First-principles data

F-terminated amorphous HfO$_{2}$ (6.7 F nm⁻²), surface F atom (bonded to Hf; accepting an H bond from F; 1.5 Å below the adsorbate-free surface's top heavy atom) beside intact adsorbed HF, coverage 0.84 per nm² by r²SCAN ΔSCF on r²SCAN+rVV10 geometries (remark: its lab check passed, but had no case like this; one small patch, and a learned potential made the glass; the surface is metastable, as it has a lower form; at best metastable, as a reacted form is lower; a bond of the surface opens) -> core-level F 1s binding energy (from the vacuum level of the adsorbate-free surface, calibrated to one measured line) 691.84 eV
clean MgO(100), F atom (in C5HF6O2; bonded to C; one of 6 alike) of reacted hexafluoroacetylacetone (enol) (split into C5HF6O2 (on Mg) and H (on O)), coverage 0.71 per nm² by PBEsol ΔSCF on r²SCAN+rVV10 geometries (remark: its lab check passed, but had no case like this; other products may be lower) -> core-level F 1s binding energy (from the vacuum level of the adsorbate-free surface, calibrated to one measured line) 692.93 eV